SiO2 on 4H-SiC(0001) and (000-1) (model 4), C atom (bonded to 3 Si at 1.88 to 1.90 Å and 1 P at 1.89 Å; bonded to the added P; 1.3 Å into the 4H-SiC from the interface at the Si face (0001) of 4H-SiC) at a C dangling bond (backed by three C, a C on a Si site of the top layer) with P in place of the C (charge 0; 0.6 Å into the 4H-SiC from the interface at the Si face (0001) of 4H-SiC) in a stack
functional: HSE
remark: one small model of the interface
ground-state intrinsic atomic orbital (IAO) charge on the carbon atom: -1.00 e